At the SCAN+rVV10 level, Ge₂SSe (R3̄m, rhombohedral) shows a formation energy per atom of -0.22 eV atom⁻¹.

According to HSE, EuSb₂O₄I (P4/mmm, tetragonal) has a formation energy per atom of -1.72 eV atom⁻¹.

At the r²SCAN level, Fe2Rh4SnPb (Cmmm) shows a calculated density of 11.53 g/cm^3, a mean distance to the closest neighbouring atom of 2.723 angstrom, an a-axis length of 5.874 angstrom, a unit-cell edge length b of 7.080 angstrom, a unit-cell parameter c of 5.884 angstrom and a mean Sn–neighbor distance (12 nearest neighbors) of 2.790 angstrom.

At the TASK level, HfPt₂O₆ (P3̄1m, trigonal) (remark: doubtful) shows a hole effective mass (harmonic mean over directions) of 2.248 m₀.

According to PET-OMAD-S (machine-learned potential), Y₂MgAl (P4/mmm, tetragonal) has a frequency of the lowest Γ-point optical mode (negative values denote imaginary frequencies) of 108.6 cm^-1.

According to r2SCAN+rVV10, MgGeS2 (P63mc) (remark: without LO-TO splitting) has a highest-frequency Γ mode without LO–TO splitting of 391 cm^-1.

According to LDA, Hf₂CuAl (Pmmm, orthorhombic) has an atomic volume of 16.7 Å³ per atom.

According to LAK, Y2ZrIn2 (Immm) has a calculated VBM–CBM gap of 0.00 eV.

At the HSE level, Ti₃Zn₂Al (P4/mmm, tetragonal) shows a formation energy per atom of -0.25 eV atom⁻¹.

According to HSE, GaGeSb (P3̄m1, trigonal) (remark: without LO-TO splitting) has a highest-frequency Γ mode without LO–TO splitting of 256 cm^-1.

According to r²SCAN, YCo2Ni2Sn (Cmmm) has a net spin moment of 0.70 μB per atom.

At the r²SCAN level, Hf₂MoCu (Fm3̄m, cubic) (remark: without LO-TO splitting) shows a highest-frequency Γ mode without LO–TO splitting of 186 cm^-1.

According to rVV10, HfNb₂Se₅Te (Cm, monoclinic) (remark: without LO-TO splitting) has a highest-frequency Γ mode without LO–TO splitting of 261 cm^-1.

According to HSE12, Ru3WO8 (Immm) (remark: doubtful) has a calculated direct band gap of 1.279 eV.

According to SevenNet-0 (machine-learned potential), BaGd2O3 (C2/m) has a K0 of 91 GPa.

According to HSE, NiAu₂Zn (P4mm, tetragonal) (remark: doubtful: it includes the strain energy of another functional's geometry) has a formation energy per atom of -0.09 eV atom⁻¹.

At the GGA-PBEsol level, Al₂Si₂SO₅ (Cm, monoclinic) shows an atomic volume of 11.8 Å³ per atom.

At the GGA-PBEsol level, wolframite-type GaTaO4 (P2/c) (-0.5% uniaxial strain along [100]) shows an atomic volume of 10.6 Å³ per atom.

At the PET-OMat-S (machine-learned potential) level, AlFeB2O6 (R-3) (remark: not the ground state) shows an atomic volume of 8.7 Å³ per atom.

At the r²SCAN level, Sr₂TaNO₃ (Cmcm, orthorhombic) (ε_biax = -3.6% in the (010) plane, all other strains zero) shows a frequency of the lowest Γ-point optical mode (negative values denote imaginary frequencies) of -44.12 cm^-1.

According to GGA-PBEsol, LaIrCu (P-6m2) has a D(E) averaged from about 0.2 eV below to about 0.2 eV above EF of 0.729 states/eV per atom, an average electron speed at the Fermi level of 3.146 10⁵ m/s, a Voigt–Reuss–Hill shear modulus of 23.84 GPa, an aggregate Young's modulus Y (VRH) of 66.73 GPa, a C11 of 173.3 GPa and a C12 of 144.8 GPa.

At the PET-OMat-S (machine-learned potential) level, MoRuNi₂ (I4/mmm, tetragonal) shows a C44 of 151.7 GPa, a Poisson's ratio (Voigt–Reuss–Hill average) of 0.298, an isotropic aggregate VP of 6.085 km/s, a polycrystalline shear wave velocity of 3.262 km/s and a θD^el of 465.1 K.

According to DD-r2SCANH, SrCO3 (R3m) (-2.25% biaxial strain in the (11-20) plane, other dimensions held) has a calculated VBM–CBM gap of 8.38 eV.

According to LDA, Ti₂NbAl₉ (Fmmm, orthorhombic) (remark: doubtful: it includes the strain energy of another functional's geometry) has an energy relative to the composition-weighted average of TiAl₃ and NbAl₃ in their I4/mmm forms of -1.301 meV per atom.

At the GGA-PBEsol level, Sc₂IrCu (Fm3̄m, cubic) (under biaxial strain of +2.4% in the (110) plane) shows a D(E) averaged from about 0.2 eV below to about 0.2 eV above EF of 0.599 states/eV per atom, an average electron speed at the Fermi level of 4.746 10⁵ m/s, a strain energy of 11.58 meV per atom and a mean in-plane normal stress in the tension-positive convention of 4.638 GPa.

At the HSE level, SrPtGe3 (I4mm) (+3.6% uniaxial strain along [001], other dimensions held) shows a calculated VBM–CBM gap of 0.00 eV. When unstrained SrPtGe3 (BaNiSn3 type, I4mm) is measured, the band gap is 0 eV (a metal, no gap).

According to BEEF-vdW, Zr3Ti2Zn (P4/mmm) has an atomic volume of 19.9 Å³ per atom.

At the GGA-PBEsol level, K₂LiSb (F4̄3m, cubic) shows an atomic volume of 29.5 Å³ per atom.

According to r²SCAN, PtLiZn (I4mm, tetragonal) (at the lattice parameters of PtAuZn) has a phonon-limited basal-plane resistivity at 300 K of 9.562 micro-ohm cm, a phonon-induced electrical resistivity in the c direction at 300 K of 19.07 micro-ohm cm, a λep of 0.388 and an electron MFP at 300 K of 11.31 nm.

At the PET-MAD-S 1.6 (machine-learned potential) level, Pb₂CdS₃ (Immm, orthorhombic) (under biaxial strain of +1.5% in the (001) plane) shows an atomic volume of 25.0 Å³ per atom.

According to GFN1-xTB (tight binding), In₂Ga₂N₃As (Pmm2, orthorhombic) (under biaxial strain of +2.4% in the (010) plane) has a frequency of the lowest Γ-point optical mode (negative values denote imaginary frequencies) of 24.36 cm^-1.

According to GGA-PBEsol, Mn3PdC (Pm-3m) (remark: not the ground state) has a D(E) averaged from about 0.2 eV below to about 0.2 eV above EF of 0.835 states/eV per atom, a spin polarization near the Fermi level of 25.09 % and a largest local magnetic moment (spin contribution) of 2.471 Bohr magnetons.